Simulation summary

Crystal  Symmetry  Case  Functional  Result
cubic barium stannate  Pm-3m  perovskite type, cubic phase  r²SCAN  Bader charge of Ba (on the site beside 12 O) 1.58 e; Bader charge of Sn (on the site beside 6 O) 2.57 e; Bader charge of O (on the site beside 2 Sn) -1.38 e
monoclinic HfO2  P21/c  Ba on Hf's site next to interstitial H, charge -1, atom: Ba with 7 O at 2.35 to 2.62 Å and 1 H at 2.84 Å, part of the defect  r²SCAN  Bader charge of Ba (ground state) 1.57 e